compound, case, theory, remark, result
F-43m SiGe with [O_Si] = 1.5×10²¹ cm⁻³ (6.25% of Si sites), "ordered alloy, periodic array of neutral dopants, at the undoped r2SCAN lattice, site symmetry mm2, no spin-orbit coupling", HSE06 on r²SCAN geometries, "not checked against measurements; the host is distorted throughout the cell; another form is close in energy, and other methods may prefer it", "conduction band velocity normalized to the undoped band's at the level one electron per dopant would reach (corrected for the dopant array's band folding) 0.90; Bloch spectral weight of the unfolded CB where EF would lie if each dopant donated one electron 70 %; O character of the conduction band at the Fermi level corresponding to one electron per dopant 2.6 %; conduction-band character from the original atom on the dopant site before substitution, at the one-electron-per-dopant Fermi level 3.0 %"
GaN (P63mc) at a doping level of 2.7×10²¹ cm⁻³ (6.25% substitution of Ga by Al), "periodic dopants in the neutral charge state, lattice vectors of the r2SCAN-relaxed undoped host, spin-orbit effects omitted", r2SCAN meta-GGA, not checked against measurements, "conduction band velocity normalized to the undoped band's at the level one electron per dopant would reach (corrected for the dopant array's band folding) 1; Bloch spectral weight of the unfolded CB where EF would lie if each dopant donated one electron 99 %; Al character of the conduction band at the Fermi level corresponding to one electron per dopant 0.8 %; conduction-band character from the original atom on the dopant site before substitution, at the one-electron-per-dopant Fermi level 2.2 %"
"C-substituted GaAlAs2 (P-4m2, 3.12% of As atoms replaced, dopant density 6.8×10²⁰ cm⁻³)", "non-SOC calculation, ordered alloy host at its undoped r2SCAN lattice constants, periodic neutral impurity array", LAK on r²SCAN geometries, not checked against measurements, "band velocity at the Fermi surface normalized to the undoped band's (corrected for the dopant array's band folding) 0.97; band-unfolding weight on the Fermi surface 96 %; C-derived fraction of the band at the Fermi level EF 1.6 %; site-projected band weight at the Fermi surface (replaced atom, before doping) 2.4 %"
AlSb (space group F-43m) doped with 2.7×10²⁰ cm⁻³ Te occupying 1.56% of the Sb sublattice, "periodic doping, neutral charge state, lattice vectors held at pristine r2SCAN+rVV10 values, SOC off", r2SCAN meta-GGA, not checked against measurements, "band velocity at the Fermi surface normalized to the undoped band's (corrected for the dopant array's band folding) 0.99; band-unfolding weight on the Fermi surface 92 %; Te-derived fraction of the band at the Fermi level EF 3.1 %; site-projected band weight at the Fermi surface (replaced atom, before doping) 0.9 %"
InGaZnO4 (R3m) with Y on 6.25% of the In sites (7.7×10²⁰ cm⁻³), "crystal with Ga and Zn in separate layers, periodic array of neutral dopants, at the undoped r2SCAN lattice, no spin-orbit coupling", TASK on r²SCAN geometries, not checked against measurements, "conduction band velocity normalized to the undoped band's at the level one electron per dopant would reach (corrected for the dopant array's band folding) 1.01; Bloch spectral weight of the unfolded CB where EF would lie if each dopant donated one electron 97 %; Y character of the conduction band at the Fermi level corresponding to one electron per dopant 0.3 %; conduction-band character from the original atom on the dopant site before substitution, at the one-electron-per-dopant Fermi level 1.7 %"
α-Ga2O3 (R-3c) doped with In on 3.12% of the Ga sites (1.3×10²¹ cm⁻³), "periodic dopants in the neutral charge state, lattice vectors of the r2SCAN-relaxed undoped host, spin-orbit effects omitted", LAK on r²SCAN geometries, not checked against measurements, "conduction band velocity normalized to the undoped band's at the level one electron per dopant would reach (corrected for the dopant array's band folding) 1; Bloch spectral weight of the unfolded CB where EF would lie if each dopant donated one electron 99 %; In character of the conduction band at the Fermi level corresponding to one electron per dopant 2.9 %; conduction-band character from the original atom on the dopant site before substitution, at the one-electron-per-dopant Fermi level 1.7 %"
"Si-substituted InAlP2 (P-4m2, 6.25% of In atoms replaced, dopant density 6.8×10²⁰ cm⁻³)", "non-SOC calculation, ordered alloy host at its undoped r2SCAN lattice constants, periodic neutral impurity array", HSE06 on r²SCAN geometries, not checked against measurements, "band velocity at the Fermi surface normalized to the undoped band's (corrected for the dopant array's band folding) 0.98; band-unfolding weight on the Fermi surface 83 %; Si-derived fraction of the band at the Fermi level EF 7.2 %; site-projected band weight at the Fermi surface (replaced atom, before doping) 2.6 %"
Fd-3m diamond doped to a level of 2.8×10²¹/cm³ by replacing 1.56% of its C with Ge, "periodic dopants in the neutral charge state, lattice vectors of the r2SCAN-relaxed undoped host, spin-orbit effects omitted", r2SCAN meta-GGA, not checked against measurements, "conduction band velocity normalized to the undoped band's at the level one electron per dopant would reach (corrected for the dopant array's band folding) 0.98; Bloch spectral weight of the unfolded CB where EF would lie if each dopant donated one electron 89 %; Ge character of the conduction band at the Fermi level corresponding to one electron per dopant 2.4 %; conduction-band character from the original atom on the dopant site before substitution, at the one-electron-per-dopant Fermi level 1.6 %"
Zn2SnO4 (P4122) with W on 12.5% of the Sn sites (1.5×10²¹ cm⁻³), "periodic array of neutral dopants, at the undoped r2SCAN lattice, no spin-orbit coupling", r2SCAN meta-GGA, "not checked against measurements; dopant states pin the Fermi level, so the carrier count is an estimate", "band velocity relative to the undoped band's (corrected for the array's band folding, conduction band, at the level that 0.5 electrons per dopant would reach) 0.96; spectral weight kept by the unfolded band (conduction band, at the level that 0.5 electrons per dopant would reach) 94 %; share of the band on W (conduction band, at the level that 0.5 electrons per dopant would reach) 2.7 %; share of the band on the replaced atom before doping (conduction band, at the level that 0.5 electrons per dopant would reach) 2.7 %"
"InAlP2(P-4m2):Se_P 3.12%, 6.8×10²⁰ cm⁻³", "non-SOC calculation, ordered alloy host at its undoped r2SCAN lattice constants, periodic neutral impurity array", HSE06 on r²SCAN geometries, not checked against measurements, "band velocity at the Fermi surface normalized to the undoped band's (corrected for the dopant array's band folding) 1.04; band-unfolding weight on the Fermi surface 85 %; Se-derived fraction of the band at the Fermi level EF 3.4 %; site-projected band weight at the Fermi surface (replaced atom, before doping) 1.2 %"
InN (P63mc) with Sn on 1.39% of the In sites (4.5×10²⁰ cm⁻³), "periodic array of neutral dopants, at the undoped r2SCAN lattice, no spin-orbit coupling", LAK on r²SCAN geometries, not checked against measurements, "band velocity at the Fermi surface normalized to the undoped band's (corrected for the dopant array's band folding) 1; band-unfolding weight on the Fermi surface 99 %; Sn-derived fraction of the band at the Fermi level EF 0.7 %; site-projected band weight at the Fermi surface (replaced atom, before doping) 0.6 %"
heavily doped InGaZnO4 (R3m) in which 3.1×10²¹ titanium atoms per cm³ replace 25% of the zinc atoms, "crystal with separate Ga and Zn layers, neutral dopants in a periodic supercell, undoped r2SCAN lattice parameters, Cs site symmetry, without SOC", r2SCAN meta-GGA, "not checked against measurements; another form is close in energy, and other methods may prefer it", "band velocity at the Fermi surface normalized to the undoped band's (corrected for the dopant array's band folding) 0.99; band-unfolding weight on the Fermi surface 93 %; Ti-derived fraction of the band at the Fermi level EF 3.4 %; site-projected band weight at the Fermi surface (replaced atom, before doping) 1.9 %"
Hf_Ge-doped rutile-type GeO2 (P42/mnm) at 4.17% Ge-site occupancy (1.5×10^21 cm^-3), "periodic dopants in the neutral charge state, lattice vectors of the r2SCAN-relaxed undoped host, spin-orbit effects omitted", r2SCAN meta-GGA, not checked against measurements, "conduction band velocity normalized to the undoped band's at the level one electron per dopant would reach (corrected for the dopant array's band folding) 0.95; Bloch spectral weight of the unfolded CB where EF would lie if each dopant donated one electron 95 %; Hf character of the conduction band at the Fermi level corresponding to one electron per dopant 0.7 %; conduction-band character from the original atom on the dopant site before substitution, at the one-electron-per-dopant Fermi level 2.3 %"
BAs (F-43m) with Te on 1.56% of the As sites (5.7×10²⁰ cm⁻³), "periodic array of neutral dopants, at the undoped r2SCAN lattice, no spin-orbit coupling", r2SCAN meta-GGA, not checked against measurements, "band velocity at the Fermi surface normalized to the undoped band's (corrected for the dopant array's band folding) 0.99; band-unfolding weight on the Fermi surface 96 %; Te-derived fraction of the band at the Fermi level EF 4.6 %; site-projected band weight at the Fermi surface (replaced atom, before doping) 0.9 %"
Ta-doped cubic SrTiO3 (Pm-3m) with 3.7% of the Ti sites substituted (6.2×10²⁰ cm⁻³), "periodic dopants in the neutral charge state, lattice vectors of the r2SCAN-relaxed undoped host, spin-orbit effects omitted", TASK on r²SCAN geometries, not checked against measurements; forms that distort the whole host were lower, "band velocity at the Fermi surface normalized to the undoped band's (corrected for the dopant array's band folding) 1.01; band-unfolding weight on the Fermi surface 100 %; Ta-derived fraction of the band at the Fermi level EF 1.7 %; site-projected band weight at the Fermi surface (replaced atom, before doping) 3.6 %"
"bromine-doped cubic ZnS (space group F-43m), 6.25% S-site substitution, 1.6×10²¹ cm⁻³", "periodic dopants in the neutral charge state, lattice vectors of the r2SCAN-relaxed undoped host, spin-orbit effects omitted", HSE06 on r²SCAN geometries, not checked against measurements, "band velocity at the Fermi surface normalized to the undoped band's (corrected for the dopant array's band folding) 1.08; band-unfolding weight on the Fermi surface 89 %; Br-derived fraction of the band at the Fermi level EF 1.9 %; site-projected band weight at the Fermi surface (replaced atom, before doping) 3.4 %"
wurtzite CdSe (P63mc) with Cl on 2.78% of the Se sites (4.9×10²⁰ cm⁻³), "periodic array of neutral dopants, at the undoped r2SCAN+rVV10 lattice, no spin-orbit coupling", r2SCAN meta-GGA, not checked against measurements, "band velocity at the Fermi surface normalized to the undoped band's (corrected for the dopant array's band folding) 0.98; band-unfolding weight on the Fermi surface 96 %; Cl-derived fraction of the band at the Fermi level EF 1.6 %; site-projected band weight at the Fermi surface (replaced atom, before doping) 1.5 %"
InSb (F-43m) with Si on 3.12% of the Sb sites (4.5×10²⁰ cm⁻³), "periodic array of neutral dopants, at the undoped r2SCAN+rVV10 lattice, no spin-orbit coupling", r2SCAN meta-GGA, not checked against measurements, "band velocity at the Fermi surface normalized to the undoped band's (corrected for the dopant array's band folding) 0.99; band-unfolding weight on the Fermi surface 99 %; Si-derived fraction of the band at the Fermi level EF 1.6 %; site-projected band weight at the Fermi surface (replaced atom, before doping) 2.5 %"
CdTe (space group F-43m) doped with 2.3×10²⁰ cm⁻³ Sb occupying 1.56% of the Te sublattice, "periodic doping, neutral charge state, lattice vectors held at pristine r2SCAN+rVV10 values, SOC off", r2SCAN meta-GGA, not checked against measurements; its carriers are neither clearly free nor bound, "normalised unfolded VB group velocity vs. the undoped VB, at the one-hole-per-dopant Fermi level 0.84; spectral weight kept by the valence band after unfolding, at the nominal EF for one hole per dopant 61 %; valence-band weight on Sb at the depth one hole per dopant would empty the band to 16 %; valence-band projection onto the replaced host atom prior to doping, at the Fermi level of one hole per dopant 1.3 %"
heavily doped InGaZnO4 (R3m) in which 1.4×10²¹ manganese atoms per cm³ replace 11.1% of the gallium atoms, "crystalline, separate Ga and Zn layers, periodic dopants (q = 0), undoped r2SCAN cell, w/o SOC", r2SCAN meta-GGA, not checked against measurements, "conduction band velocity normalized to the undoped band's at the level one electron per dopant would reach (corrected for the dopant array's band folding) 0.97; Bloch spectral weight of the unfolded CB where EF would lie if each dopant donated one electron 95 %; Mn character of the conduction band at the Fermi level corresponding to one electron per dopant 2.5 %; conduction-band character from the original atom on the dopant site before substitution, at the one-electron-per-dopant Fermi level 1.8 %"
cubic In2O3 (Ia-3) doped with 1.9×10²¹ cm⁻³ Se (4.17% of the O sites), "periodic dopants in the neutral charge state, lattice vectors of the r2SCAN-relaxed undoped host, spin-orbit effects omitted", TASK on r²SCAN geometries, not checked against measurements, "conduction band velocity normalized to the undoped band's at the level one electron per dopant would reach (corrected for the dopant array's band folding) 0.99; Bloch spectral weight of the unfolded CB where EF would lie if each dopant donated one electron 93 %; Se character of the conduction band at the Fermi level corresponding to one electron per dopant 3.1 %; conduction-band character from the original atom on the dopant site before substitution, at the one-electron-per-dopant Fermi level 1.9 %"
MgZnO2 (Pmc21) with Ge on 6.25% of the Zn sites (1.3×10²¹ cm⁻³), "ordered alloy, periodic array of neutral dopants, at the undoped r2SCAN lattice, site symmetry m, no spin-orbit coupling", r2SCAN meta-GGA, "not checked against measurements; another form is close in energy, and other methods may prefer it", "conduction band velocity normalized to the undoped band's at the level one electron per dopant would reach (corrected for the dopant array's band folding) 0.93; Bloch spectral weight of the unfolded CB where EF would lie if each dopant donated one electron 78 %; Ge character of the conduction band at the Fermi level corresponding to one electron per dopant 3.7 %; conduction-band character from the original atom on the dopant site before substitution, at the one-electron-per-dopant Fermi level 1.9 %"
"As_Se-substituted γ-InSe (R3m) at an As fraction of 3.12% on the Se site, 5.3×10²⁰ cm⁻³", "bulk vdW solid, neutral dopant array, 3-fold In-coordinated site in the lower half of the layer (z), undoped-host lattice parameters from r2SCAN+rVV10, site point group 3m, SOC off", r²SCAN on r²SCAN+rVV10 geometries, "not checked against measurements; another form is close in energy, and other methods may prefer it", "band velocity at the Fermi surface normalized to the undoped band's (corrected for the dopant array's band folding) 0.98; band-unfolding weight on the Fermi surface 70 %; As-derived fraction of the band at the Fermi level EF 13 %; site-projected band weight at the Fermi surface (replaced atom, before doping) 2.2 %"
GaP (space group F-43m) doped with 7.7×10²⁰ cm⁻³ Sn occupying 3.12% of the Ga sublattice, "periodic dopants in the neutral charge state, lattice vectors of the r2SCAN-relaxed undoped host, spin-orbit effects omitted", TASK on r²SCAN geometries, not checked against measurements, "band velocity at the Fermi surface normalized to the undoped band's (corrected for the dopant array's band folding) 0.89; band-unfolding weight on the Fermi surface 70 %; Sn-derived fraction of the band at the Fermi level EF 12 %; site-projected band weight at the Fermi surface (replaced atom, before doping) 1.9 %"
Ia-3 In2O3 with 9.5×10²⁰ Te atoms/cm³ occupying 3.12% of the In positions, "charge-neutral periodic doping, site bonded to 6 oxygen atoms, cell fixed to the undoped r2SCAN lattice, dopant site symmetry 3, no spin-orbit interaction", r2SCAN meta-GGA, "not checked against measurements; another form is close in energy, and other methods may prefer it", "band velocity at the Fermi surface normalized to the undoped band's (corrected for the dopant array's band folding) 0.90; band-unfolding weight on the Fermi surface 83 %; Te-derived fraction of the band at the Fermi level EF 2.9 %; site-projected band weight at the Fermi surface (replaced atom, before doping) 1.8 %"
2H-MoTe2 (P63/mmc) with P on 1% of the Te sites (2.6×10²⁰ cm⁻³), "bulk layered crystal, periodic array of neutral dopants, at the undoped r2SCAN+rVV10 lattice, no spin-orbit coupling", r²SCAN on r²SCAN+rVV10 geometries, not checked against measurements, "normalised unfolded VB group velocity vs. the undoped VB, at the one-hole-per-dopant Fermi level 0.88; spectral weight kept by the valence band after unfolding, at the nominal EF for one hole per dopant 67 %; valence-band weight on P at the depth one hole per dopant would empty the band to 3.6 %; valence-band projection onto the replaced host atom prior to doping, at the Fermi level of one hole per dopant 0.3 %"
H-doped MgZnO2 (Pmc2₁) with 1.56% of the O sites replaced by H (6.6×10²⁰ cm⁻³), "ordered alloy, periodic array of neutral dopants, site beside 2 Mg and 2 Zn, at the undoped r2SCAN lattice, site symmetry m, no spin-orbit coupling", LAK on r²SCAN geometries, "not checked against measurements; another form is close in energy, and other methods may prefer it", "band velocity at the Fermi surface normalized to the undoped band's (corrected for the dopant array's band folding) 0.86; band-unfolding weight on the Fermi surface 88 %; H-derived fraction of the band at the Fermi level EF 0.6 %; site-projected band weight at the Fermi surface (replaced atom, before doping) 1.0 %"